DFT results

Calculations on a (11-20)-oriented MgCa4Te5 surface (R-3m, No. 166) (6.6 Å thin film) with DFT-LDA yield a calculated direct band gap of 0.796 eV.

With HSE06 hybrid DFT, we obtain for the (11-20) surface of Cd3Zn2S2Te3 (R3m) (4.3 Å film) a calculated direct band gap of 3.059 eV.